formula  symmetry  system  functional  remark  result
ordered Ge0.25Si0.75  P-4m2, no. 115  Pd_Ge, ordered alloy, chemical potentials referenced to the elemental phases  HSE06  a hybrid suits this metal reservoir poorly; not checked against measurements  E_form (EF at midgap) 0.93 eV; q minimizing the formation energy E_f(q) at EF = Eg/2 above the VBM 0.00 e; ΔEf(q = +1) with the Fermi energy at the VBM 0.80 eV; ΔEf(q = 0) with the Fermi energy at the VBM 0.93 eV; ΔEf(q = -1) with the Fermi energy at the VBM 1.77 eV
sphalerite ZnSe  -  Cr_Zn, atoms exchanged with reservoirs of the pure elements  r2SCAN with HSE06 band edges  not checked against measurements  E_form (EF at midgap) 1.13 eV; q minimizing the formation energy E_f(q) at EF = Eg/2 above the VBM 0.00 e
zincblende BN  -  Cu atom occupying a B lattice site, atoms exchanged with reservoirs of the pure elements  rev-vdW-DF2 with HSE06 band edges  not converged with the cell's size; not checked against measurements  E_form (EF at midgap) 7.85 eV; q minimizing the formation energy E_f(q) at EF = Eg/2 above the VBM -1 e
3C-SiC  F-43m  Ta on C's site, with the pure elements as reservoirs  HSE06  a hybrid suits this metal reservoir poorly; not checked against measurements  E_form (EF at midgap) 7.97 eV; q minimizing the formation energy E_f(q) at EF = Eg/2 above the VBM 1 e; ΔEf(q = +3) with the Fermi energy at the VBM 5.24 eV; ΔEf(q = +1) with the Fermi energy at the VBM 6.86 eV
wurtzite AlN  -  Mo_i, atoms exchanged with reservoirs of the pure elements  HSE06  a lower state may be missing; a hybrid suits this metal reservoir poorly; not checked against measurements  E_form (EF at midgap) 8.65 eV; q minimizing the formation energy E_f(q) at EF = Eg/2 above the VBM 1 e; ΔEf(q = +3) with the Fermi energy at the VBM 1.42 eV; ΔEf(q = +2) with the Fermi energy at the VBM 3.15 eV; ΔEf(q = +1) with the Fermi energy at the VBM 5.85 eV; ΔEf(q = 0) with the Fermi energy at the VBM 9.50 eV
ordered Hf0.5Zr0.5O2  P21, no. 4  H_i, ordered alloy, chemical potentials referenced to the elemental phases  rev-vdW-DF2 with HSE06 band edges  a lower state may be missing; not checked against measurements  E_form (EF at midgap) 0.34 eV; q minimizing the formation energy E_f(q) at EF = Eg/2 above the VBM 1 e
A-type La2O3  -  Y_La, atoms exchanged with reservoirs of the pure elements  HSE06  a hybrid suits this metal reservoir poorly; not checked against measurements  E_form (EF at midgap) -0.11 eV; q minimizing the formation energy E_f(q) at EF = Eg/2 above the VBM 0.00 e; ΔEf(q = 0) with the Fermi energy at the VBM -0.11 eV
WO3  P21/c, no. 14  Y_W, atoms exchanged with reservoirs of the pure elements  rev-vdW-DF2 with HSE06 band edges  not checked against measurements  E_form (EF at midgap) 2.09 eV; q minimizing the formation energy E_f(q) at EF = Eg/2 above the VBM -3 e
alpha-GeTe  R3m, no. 160  Mg_Ge, atoms exchanged with reservoirs of the pure elements  r2SCAN+rVV10 with HSE06 band edges  not checked against measurements  E_form (EF at midgap) -1.61 eV; q minimizing the formation energy E_f(q) at EF = Eg/2 above the VBM 0.00 e
tetragonal BaTiO3  P4mm, no. 99  Al_Ba, atoms exchanged with reservoirs of the pure elements  HSE06  the perfect host is probably unstable at 0 K; not checked against measurements  E_form (EF at midgap) 1.10 eV; q minimizing the formation energy E_f(q) at EF = Eg/2 above the VBM 1 e; ΔEf(q = +1) with the Fermi energy at the VBM -0.59 eV; ΔEf(q = 0) with the Fermi energy at the VBM 2.74 eV
cubic GaAs  -  Mo_Ga, atoms exchanged with reservoirs of the pure elements  r2SCAN with HSE06 band edges  not checked against measurements  E_form (EF at midgap) 2.59 eV; q minimizing the formation energy E_f(q) at EF = Eg/2 above the VBM 1 e
ordered Ga0.125Al0.875N  Cm, no. 8  Cr_i, ordered alloy, chemical potentials referenced to the elemental phases  HSE06  a lower state may be missing; a hybrid suits this metal reservoir poorly; not checked against measurements  E_form (EF at midgap) 5.85 eV; q minimizing the formation energy E_f(q) at EF = Eg/2 above the VBM 2 e; ΔEf(q = +3) with the Fermi energy at the VBM -1.10 eV; ΔEf(q = +2) with the Fermi energy at the VBM 0.62 eV; ΔEf(q = +1) with the Fermi energy at the VBM 3.46 eV; ΔEf(q = 0) with the Fermi energy at the VBM 7.62 eV
Cu2O  Pn-3m, no. 224  Mo_Cu, atoms exchanged with reservoirs of the pure elements  r2SCAN with HSE06 band edges  not checked against measurements  E_form (EF at midgap) 1.78 eV; q minimizing the formation energy E_f(q) at EF = Eg/2 above the VBM 1 e
B4C  Cm, no. 8  Si_C, site 2a, first shell 6 × B at 1.74 Å on average, μi = μi(elemental)  HSE06  not checked against measurements  E_form (EF at midgap) 1.34 eV; q minimizing the formation energy E_f(q) at EF = Eg/2 above the VBM 0.00 e; ΔEf(q = 0) with the Fermi energy at the VBM 1.34 eV
zinc-blende InAs  F-43m, no. 216  Cr_In, atoms exchanged with reservoirs of the pure elements  rev-vdW-DF2 with HSE06 band edges  not checked against measurements  E_form (EF at midgap) 1.13 eV; q minimizing the formation energy E_f(q) at EF = Eg/2 above the VBM 1 e
diamond-cubic Ge  -  C_i, atoms exchanged with reservoirs of the pure elements  r2SCAN with HSE06 band edges  an unsure finite-size correction; a lower state may be missing; not checked against measurements  E_form (EF at midgap) 4.79 eV; q minimizing the formation energy E_f(q) at EF = Eg/2 above the VBM 0.00 e
α-Si3N4  P31c, no. 159  Re_Si, 6c site, 4 nitrogen neighbours, average distance 1.74 Å, chemical potentials fixed at the pure-element values  HSE06  a hybrid suits this metal reservoir poorly; not checked against measurements  E_form (EF at midgap) 5.64 eV; q minimizing the formation energy E_f(q) at EF = Eg/2 above the VBM 0.00 e; ΔEf(q = +2) with the Fermi energy at the VBM 2.69 eV; ΔEf(q = +1) with the Fermi energy at the VBM 3.22 eV; ΔEf(q = 0) with the Fermi energy at the VBM 5.64 eV; ΔEf(q = -1) with the Fermi energy at the VBM 9.24 eV
ordered In0.125Al0.875N  Cm, no. 8  B_i, ordered alloy, chemical potentials referenced to the elemental phases  r2SCAN with HSE06 band edges  a lower state may be missing; an unsure finite-size correction; not checked against measurements  E_form (EF at midgap) 3.04 eV; q minimizing the formation energy E_f(q) at EF = Eg/2 above the VBM 3 e
bixbyite In2O3  Ia-3  Gd on In's site, on the 24d site with 6 O neighbours at a mean 2.19 Å, with the pure elements as reservoirs  rev-vdW-DF2 with HSE06 band edges  the guest's 4f shell is frozen; not checked against measurements  E_form (EF at midgap) -4.20 eV; q minimizing the formation energy E_f(q) at EF = Eg/2 above the VBM 0.00 e
anosovite-type Ta3N5  -  Ti_i, atoms exchanged with reservoirs of the pure elements  rev-vdW-DF2 with HSE06 band edges  a lower state may be missing; not checked against measurements  E_form (EF at midgap) -3.37 eV; q minimizing the formation energy E_f(q) at EF = Eg/2 above the VBM 4 e
zinc-blende InSb  -  Sn_Sb, atoms exchanged with reservoirs of the pure elements  HSE06  an unsure finite-size correction; not checked against measurements  E_form (EF at midgap) 0.99 eV; q minimizing the formation energy E_f(q) at EF = Eg/2 above the VBM -1 e; ΔEf(q = 0) with the Fermi energy at the VBM 1.07 eV; ΔEf(q = -1) with the Fermi energy at the VBM 1.17 eV
1T-HfS2  -  Li_i, atoms exchanged with reservoirs of the pure elements  r2SCAN+rVV10 with HSE06 band edges  a lower state may be missing; not checked against measurements  E_form (EF at midgap) -2.38 eV; q minimizing the formation energy E_f(q) at EF = Eg/2 above the VBM 1 e
Aurivillius-phase SrBi2Ta2O9  Cmc21  Hf on Bi's site, with the pure elements as reservoirs  HSE06  a hybrid suits this metal reservoir poorly; not checked against measurements  E_form (EF at midgap) -6.42 eV; q minimizing the formation energy E_f(q) at EF = Eg/2 above the VBM 1 e; ΔEf(q = +1) with the Fermi energy at the VBM -8.31 eV
hawleyite (CdS)  -  Ge_S, atoms exchanged with reservoirs of the pure elements  r2SCAN with HSE06 band edges  not checked against measurements  E_form (EF at midgap) 4.04 eV; q minimizing the formation energy E_f(q) at EF = Eg/2 above the VBM 0.00 e
β-Ga2O3  C2/m, no. 12  H_O, Wyckoff position 4i, 3-fold coordinated by Ga at 1.87 Å on average, Δμi = 0 for all elements (elemental references)  r2SCAN with HSE06 band edges  not checked against measurements  E_form (EF at midgap) 3.17 eV; q minimizing the formation energy E_f(q) at EF = Eg/2 above the VBM 1 e
YAG (Y3Al5O12)  Ia-3d, no. 230  Si_i, atoms exchanged with reservoirs of the pure elements  rev-vdW-DF2 with HSE06 band edges  a lower state may be missing; an unsure finite-size correction; not checked against measurements  E_form (EF at midgap) 2.96 eV; q minimizing the formation energy E_f(q) at EF = Eg/2 above the VBM 4 e
alpha-AlF3  R-3c  interstitial Co, with the pure elements as reservoirs  HSE06  a lower state may be missing; a hybrid suits this metal reservoir poorly; not checked against measurements  E_form (EF at midgap) 2.02 eV; q minimizing the formation energy E_f(q) at EF = Eg/2 above the VBM 2 e; ΔEf(q = +2) with the Fermi energy at the VBM -8.51 eV; ΔEf(q = +1) with the Fermi energy at the VBM -3.05 eV; ΔEf(q = -1) with the Fermi energy at the VBM 14.76 eV; ΔEf(q = -2) with the Fermi energy at the VBM 25.18 eV
Si-I  -  Bi_Si, atoms exchanged with reservoirs of the pure elements  r2SCAN with HSE06 band edges  not checked against measurements  E_form (EF at midgap) 1.43 eV; q minimizing the formation energy E_f(q) at EF = Eg/2 above the VBM 1 e
3R-MoS2  R3m  Al on Mo's site, with the pure elements as reservoirs  rev-vdW-DF2 with HSE06 band edges  not checked against measurements  E_form (EF at midgap) 2.78 eV; q minimizing the formation energy E_f(q) at EF = Eg/2 above the VBM -1 e
β-MoSi2  P6222  I on Si's site, with the pure elements as reservoirs  r2SCAN with HSE06 band edges  an unsure finite-size correction; not checked against measurements  E_form (EF at midgap) 7.47 eV; q minimizing the formation energy E_f(q) at EF = Eg/2 above the VBM 3 e
zinc-blende GaP  -  H_i, atoms exchanged with reservoirs of the pure elements  HSE06  not checked against measurements  E_form (EF at midgap) 1.61 eV; q minimizing the formation energy E_f(q) at EF = Eg/2 above the VBM 1 e; ΔEf(q = +1) with the Fermi energy at the VBM 0.48 eV; ΔEf(q = -1) with the Fermi energy at the VBM 3.06 eV
rutile GeO2  P42/mnm  P on Ge's site, with the pure elements as reservoirs  r2SCAN with HSE06 band edges  not checked against measurements  E_form (EF at midgap) -0.33 eV; q minimizing the formation energy E_f(q) at EF = Eg/2 above the VBM 1 e